Computed values

PBE run on Mg2Zn3O5 [R-3m], Cu substituting for Zn (site 2 of 2), 1 in 12 finished: net spin moment of the cell = 1.001 μB, largest spin moment on one atom = 0.565 μB
PBEsol run on titanium silicide TiSi [#65], Mo_Ti, substituted fraction x = 1/16 finished: lattice constant a = 3.571 Å, lattice constant b = 4.175 Å, lattice constant c = 3.787 Å, mean distance from the doped site to its 12 nearest neighbours = 2.720 Å, change in volume per atom = 0.011 %
PET-OMat-S (machine-learned potential) run on Ru-Pt-Pd-Bi compound RuPtPd4Bi6 [#148] finished: bulk modulus = 90 GPa
PBE run on GeSiCSn [R3m], neutral Sn vacancy, 28-atom cell finished: density of states within about 0.4 eV of the Fermi level = 0.251 states/eV per atom
PBE run on scandium gallium aluminum oxide Sc2GaAlO6 [#8], Mg_Sc (4-fold site), x_Mg = 25% finished: net spin moment of the cell = 1 μB, largest spin moment on one atom = 0.591 μB
HSE06@PBE run on CaSeO4 [I41/a] finished: calculated smallest direct gap = 5.543 eV
HSE06 run on β-Y2Si2O7 finished: calculated band gap = 6.66 eV
HSE06@PBE run on Sb2Se3, sheet finished: ionization energy = 5.67 eV
LDA run on Zn2Hg3Se2Te3 [#160] (remark: doubtful: it includes the strain energy of another functional's geometry) finished: energy of formation = -0.19 eV/atom
PBEsol run on TiNbMo2 [Imm2], (010) surface, 8.8 Å film finished: work function = 4.52 eV
PBE+U+D3(BJ) run on ZnCdTeSe [Pmm2] finished: volume = 28.4 Å³/atom
PBEsol run on indium gallium antimonide In2GaSb3 [#156], (11-20) surface plane, 4.5 Å slab finished: surface energy = 0.39 J/m2
PBEsol run on skippenite (Bi2Se2Te) [#166], nanosheet, layer number N = 1 finished: electron affinity = 4.60 eV
PBE+D3(BJ) run on alpha-HgI2 [#137], nanosheet, 5-layer finished: cleavage energy = 0.24 J/m2
PBEsol run on gold gallium telluride AuGaTe2 [#156], (11-20) surface plane, 8.8 Å slab finished: electron affinity = 4.06 eV
PBEsol run on Ru-Rh-Al compound RuRhAl2 [#123] finished: shear modulus (Hill average) = 119.7 GPa, Young's modulus (Hill average) = 302.9 GPa, elastic constant C11 = 374.8 GPa, elastic constant C12 = 128.3 GPa, elastic constant C13 = 142.4 GPa, elastic constant C33 = 358.9 GPa
PBEsol run on hexagonal-diamond Ge [P63/mmc], (11-20) surface, 8.1 Å film, hydrogen-capped finished: calculated smallest direct gap = 1.479 eV
r²SCAN run on MgHfO3 [R3c] finished: density = 7.407 g/cm³, lattice constant a = 5.245 Å, lattice constant c = 14.16 Å, mean distance from Mg to its 3 nearest neighbours = 2.043 Å
PBE+D3 run on InOCl [#59], nanosheet, layer number N = 1 finished: electron affinity = 5.09 eV
PBEsol+D3 run on magnesium zinc oxide MgZnO2 [#160], (11-20) surface plane, 6.5 Å slab finished: ionization energy = 5.58 eV
HSE06 run on Sc2InN3 [Immm], (010) surface, 6.9 Å film finished: ionization energy = 4.50 eV
PBEsol run on Ga2AlIn2Y3N8 [#8] finished: calculated band gap = 1.32 eV
PBEsol+D3(BJ) run on Sr2H2ClBr [P4mm], neutral H vacancy, 24-atom cell finished: calculated widest gap near the Fermi level = 2.733 eV, calculated gap between filled and empty levels = 0.708 eV
LDA run on YTi2Ga4 [I4/mmm], neutral Ga vacancy, 28-atom cell finished: density of states within about 0.4 eV of the Fermi level = 0.831 states/eV per atom